Simulation summary

rev-vdW-DF2//r2SCAN+rVV10 predicts that silicon (111) surface, initially bare with a (2×2) adatom and rest-atom structure, with 2.6 × 10¹⁴ Cl atoms/cm² adsorbed (1.53 nm² surface cell) (remark: a rebuilt layer, which a real surface needn't reach; r2SCAN+rVV10 missed its lab check on level shifts) has a shift of the vacuum level from the unmodified surface (against the potential deep in the slab) of 0.34 eV.
rev-vdW-DF2//r2SCAN+rVV10 predicts that a rearranged form of amorphous Si3N4 with NH2 and NH, after adsorbing 0.9 HCl per nm² (1.16 nm² cell) (remark: a rebuilt layer, which a real surface needn't reach; one patch of a glass that a learned potential made; the starting surface has a lower form) has a shift of the vacuum level from the unmodified surface (against the potential deep in the slab) of -0.10 eV.
r2SCAN+rVV10 predicts that partially Br-substituted Ge(111):H (one H per top Ge atom, 0.8 H nm⁻² exchanged for Br) (1.25 nm² surface cell) (remark: this method missed its lab check on level shifts) has a shift of the vacuum level from the unmodified surface (against the potential deep in the slab) of 0.30 eV.
HSE06//r2SCAN+rVV10 gives the initially clean α-Al2O3(1-102) surface with 4.1 O atoms per nm² each replaced by 2 Cl (1.22 nm² surface cell) (remark: a rebuilt layer, which a real surface needn't reach) a shift of the vacuum level from the unmodified surface (against the potential deep in the slab) of 1.76 eV.
r2SCAN+rVV10 predicts that α-quartz SiO2(0001) with 9.7 geminal silanols per nm², after replacing 6.3 OH per nm² by Cl (1.44 nm² cell) (remark: a rebuilt layer, which a real surface needn't reach) has a shift of the vacuum level from the unmodified surface (against the potential deep in the slab) of 0.35 eV.
r2SCAN+rVV10 predicts that initially bare α-MoO3(010), after adsorbing 7.0 HF per nm² (1.29 nm² cell) (remark: a rebuilt layer, which a real surface needn't reach; the slab may be too thin) has a shift of the vacuum level from the unmodified surface (against the potential deep in the slab) of -0.50 eV.
r2SCAN+rVV10 predicts that AlN(0001), with OH on three in four of the top Al atoms and H2O on the rest, after replacing 9.0 OH per nm² by Br (1.00 nm² cell) (remark: a rebuilt layer, which a real surface needn't reach; the polar slab has an unscreened field; the starting surface has a lower form) has a shift of the vacuum level from the unmodified surface (against the potential deep in the slab) of 1.90 eV.
HSE06//r2SCAN+rVV10 predicts that a rearranged form of hydroxylated hexagonal La2O3(0001), with OH, after adsorbing 6.7 HF per nm² (1.20 nm² cell) (remark: a rebuilt layer, which a real surface needn't reach) has a shift of the vacuum level from the unmodified surface (against the potential deep in the slab) of 1.34 eV.
rev-vdW-DF2//r2SCAN+rVV10 predicts that the tetragonal SrTiO3(001) surface with SrO termination, bare to begin with, plus 0.8 adsorbed HBr per nm² (1.21 nm² surface cell) has a shift of the vacuum level from the unmodified surface (against the potential deep in the slab) of 1.19 eV.
RPBE//r2SCAN+rVV10 predicts that partially F-exchanged GaN(10-10) (1.0 NH2 per nm² replaced by F), originally with one NH2 on each top Ga and one H on each top N (0.99 nm² surface cell) has a shift of the vacuum level from the unmodified surface (against the potential deep in the slab) of 0.29 eV.